Calculated properties

| Formula | Symmetry | experiment | Theory | Calculated band gap [eV] |
|---|---|---|---|---|
| Yb₅CuSn₃ | No. 193 | - | r2SCAN | 0.00 |
| alpha-osmium tetraphosphide | No. 14 | band gap 0.4 eV (r, CdP4 type, powder, 300 to 500 K, thermal gap, twice the resistivity activation energy, resistivity vs temperature) | HSE06 | 1.27 |
| WMoO6 | Amm2 | - | GW (G0W0 from r2SCAN) | 3.01 |
| Rb₃PbHg₂F₉ | No. 164 | - | HSE06 | 2.58 |